First-principles data

zinc-blende BrLi, Te_Br, 1 in 27
functional: B1WC
calculated largest gap near EF: 3.204 eV
calculated HOMO-LUMO energy gap ΔEHL: 1.178 eV
net spin magnetisation per cell: 1 Bohr magnetons
maximum site-projected spin moment: 0.537 Bohr magnetons
observed: undoped BrLi (rock salt, Fm-3m): band gap = 7.6 eV (mostly low-temperature values)

Cu2ZnSnS4 (I-42m), Hf substituting for Sn, 1 in 4
functional: HSE06 hybrid DFT
calculated largest gap near EF: 1.503 eV
calculated HOMO-LUMO energy gap ΔEHL: 1.503 eV

Ba2InLuSe5 (#4), Lu_Ba^0 (site 2 of 2), 36-atom cell
functional: r2SCAN meta-GGA
calculated largest gap near EF: 1.637 eV
calculated HOMO-LUMO energy gap ΔEHL: 0.000 eV

Se6Sn2Te, Te_Sn^0 in a sheet, 27-atom cell
functional: HISS
remark: doubtful: the step to a band edge, which was taken from another method's bands, may not hold here
calculated largest gap near EF: 1.330 eV
calculated HOMO-LUMO energy gap ΔEHL: 1.330 eV

Sn2Ge3Si7 (Cm)
functional: mBJ
calculated largest gap near EF: 0.830 eV
calculated HOMO-LUMO energy gap ΔEHL: 0.830 eV

I3MnRb (#194)
functional: HSE06 hybrid DFT
calculated largest gap near EF: 3.801 eV
calculated HOMO-LUMO energy gap ΔEHL: 3.801 eV
maximum site-projected spin moment: 4.522 Bohr magnetons

zinc-blende SZn, Nb_Zn, 1 in 16
functional: DFT (PBEsol)
calculated largest gap near EF: 2.041 eV
calculated HOMO-LUMO energy gap ΔEHL: 0.000 eV
observed: undoped SZn (β, F-43m): band gap = 3.6 eV (0 K)

Cd5SSe4 (#8), Zn_Cd (site 1 of 5), 1 in 15
functional: r2SCAN meta-GGA
calculated largest gap near EF: 1.124 eV
calculated HOMO-LUMO energy gap ΔEHL: 1.124 eV